Within r²SCAN+rVV10 and r²SCAN, NbN2F5 (space group #44) is found to have a strongest infrared line wavenumber of 669 cm^-1, an integrated molar absorption coefficient of the strongest IR band of 568 km/mol, a sum of IR intensities of 1942 km/mol and a highest longitudinal-optic (LO) polar mode frequency of 2416 cm^-1.